Calculated properties

* Nb3WMo6 (P21/m), (010) surface, 9.0 Å film: HSE03 DOS near EF (about ±0.2 eV) 0.642 states/eV per atom
* CaPt2Ga2 (I4/mmm): HSEsol DOS near EF (about ±0.2 eV) 0.359 states/eV per atom
* ZrNi2Ga, (110) film, about 8 Å thick, with Al for the outermost Ga: HSE03 DOS near EF (about ±0.2 eV) 0.419 states/eV per atom
* Hf8Si (I4/mmm): HSE DOS near EF (about ±0.2 eV) 0.739 states/eV per atom
* (010) ScPdAg surface (Cmcm), thickness t = 13.7 Å: MS-B86bl DOS near EF (about ±0.2 eV) 0.669 states/eV per atom
* Co8Al (I4/mmm): GGA-PBEsol DOS near EF (about ±0.2 eV) 0.992 states/eV per atom, spin polarization around the Fermi energy -57.96 %, arithmetic mean of the Voigt and Reuss shear moduli 104.7 GPa, VRH-averaged elastic modulus E 271.3 GPa, elastic stiffness c11 375.8 GPa, elastic stiffness c12 104.4 GPa
* (100) BaNiSnGe2 surface (I4mm), thickness t = 4.6 Å: r²SCAN DOS near EF (about ±0.2 eV) 0.625 states/eV per atom
* (10-10) MgLaPd surface (P-62m), thickness t = 6.6 Å: HISS DOS near EF (about ±0.2 eV) 0.697 states/eV per atom